Q: What does CHGNet 0.3.0 (machine-learned potential) give for ordered AlAs0.5Sb0.5 (R3m, #160) ((11-20) biaxial strain, ε = -2%)?
A: The lowest Γ-point phonon frequency excluding acoustic modes (imaginary reported as negative) is 40.72 cm^-1.

Q: What does PET-OMat-S (machine-learned potential) give for ordered Ta0.2Nb0.8C (P-6m2, #187)?
A: The lowest Γ-point phonon frequency excluding acoustic modes (imaginary reported as negative) is 51.86 cm^-1.

Q: What does PET-OMat-S (machine-learned potential) give for WTiO4 (Cmmm) (remark: doubtful: it relaxed to a cell whose proportions differ from the given one's by over 8%)?
A: The lowest Γ-point phonon frequency excluding acoustic modes (imaginary reported as negative) is -279.3 cm^-1.

Task: estimate the DFT (PBE) result for orthorhombic BaTiO3 (remark: doubtful).
Answer: lowest Γ-point phonon frequency excluding acoustic modes (imaginary reported as negative) -49.70 cm^-1

Q: What does DFT (PBEsol) give for RbKS3 (Cmc21) (+1.5% uniaxial strain along [001])?
A: The lowest Γ-point phonon frequency excluding acoustic modes (imaginary reported as negative) is 51.46 cm^-1, the ε∞ (isotropic average) is 4.167 and the directionally averaged long-wavelength refractive index is 2.041.

Task: estimate the PBEsol+D3 result for t-Se.
Answer: lowest Γ-point phonon frequency excluding acoustic modes (imaginary reported as negative) 134.7 cm^-1

Task: estimate the SevenNet-l3i5 (machine-learned potential) result for C1b MnNiSb.
Answer: lowest Γ-point phonon frequency excluding acoustic modes (imaginary reported as negative) 161.0 cm^-1

Task: estimate the PET-OMat-S (machine-learned potential) result for Hf5ZrN6 (P-3m1).
Answer: lowest Γ-point phonon frequency excluding acoustic modes (imaginary reported as negative) 66.52 cm^-1